Task: estimate the r2SCAN result for Nb6AlGaC2 in Amm2, #38.
Answer: mean distance from Al to its 8 nearest neighbours 2.734 Å